Computed values

vdW-DF2 gives Sb2AsTeSe (space group C2/m, #12) (remark: doubtful: it includes the strain energy of another functional's geometry) an excess enthalpy over a mechanical mixture of C2/m Sb2AsTe2 and C2/m Sb2AsSe2 of 13.14 meV per atom.